Q: What does HSE06@PBE give for HfSiC2 (P63mc) (-1.5% biaxial strain in the (0001) plane)?
A: The theoretical energy gap is 1.46 eV.

Task: estimate the HSE06@PBE result for InGa2AlO6 (Cm) (at 6 GPa).
Answer: theoretical E_g (direct) 4.009 eV

Task: estimate the SevenNet-0 (machine-learned potential) result for Sn7Si (P3m1) (-1.5% biaxial strain in the (0001) plane).
Answer: energy relative to the unstrained structure 2.966 meV/atom and mean in-plane normal stress in the tension-positive convention -0.928 GPa

Task: estimate the DFT (PBE) result for Pb2TiSnO6 (P4/mmm, no. 123).
Answer: m_h* (harmonic average over directions) 0.453 m₀

Q: What does revPBE+D3 give for Sr2CaO3 (P-3m1, no. 164) ((0001) biaxial strain, ε_∥ = +2.4%, ε_⊥ = 0)?
A: The lowest zone-center optical phonon frequency (negative if imaginary) is 92.53 1/cm.

Q: What does PBE+D3(BJ) give for In8Te3Se3S2 (P3m1, no. 156) (sheared by +2.4% between the [11-20] and [0001] axes)?
A: The energy relative to the unstrained structure is 0.510 meV/atom and the shearing stress is 0.218 GPa.

Q: What does DFT (PBEsol) give for GeO2 (Pa-3, no. 205) (pressure: 6 GPa)?
A: The lowest zone-center optical phonon frequency (negative if imaginary) is 180.8 1/cm.

Q: What does DFT (r2SCAN) give for FeMoAs2 (Pmn21) (-4.5% biaxial strain in the (100) plane)?
A: The electronic DOS in a window of about ±0.2 eV centered on the Fermi energy is 0.481 states/eV per atom, the DOS spin polarization near E_F is -41.99 % and the maximum atom-resolved spin moment is 2.346 Bohr magnetons.

Task: estimate the PET-OMat-S (machine-learned potential) result for antifluorite Mg2Pb (-2% strain applied along the [110] axis) (remark: without LO-TO splitting).
Answer: highest optical phonon frequency at Γ 202 1/cm

Task: estimate the MEAM (force field) result for CoPd (R-3m) (+0.75% uniaxial strain along [0001]).
Answer: energy relative to the unstrained structure 0.736 meV/atom and uniaxial stress σ (positive in tension) 2.401 GPa

Task: estimate the optB88-vdW result for PtS2 (P-3m1, no. 164) (remark: doubtful: it relaxed to a cell whose proportions differ from the given one's by over 8%).
Answer: isotropic shear modulus μ (Hill approximation) 34.77 GPa, polycrystalline Young's modulus (Hill) 84.92 GPa, elastic modulus C11 194.9 GPa, elastic modulus C12 58.43 GPa and elastic modulus C13 27.29 GPa

Q: What does DFT (r2SCAN) give for LiLaTi2O6 (P4/mmm, no. 123)?
A: The V/N is 11.6 A^3/atom.